Computed values

r²SCAN+U gives Ti3NbO8 (Cmc2_1, No. 36) an average volume of titanium atoms by Bader partitioning of 7.3 Å3, an average volume of niobium atoms by Bader partitioning of 9.1 Å3 and an average volume of oxygen atoms by Bader partitioning of 14.0 Å3.
r²SCAN+U gives CoGaTeO6 (C2/c, No. 15) a largest sphere-integrated spin magnetisation of 3.07 μB, a mean spin-splitting energy over the uppermost 1 eV of the occupied bands of 0.035 eV, a mean spin splitting ⟨ΔEs⟩ of the empty bands (lowest 1 eV) of 0.041 eV and an energy of the most stable non-altermagnetic spin configuration with respect to the most stable altermagnetic one of 9.3 meV per magnetic atom.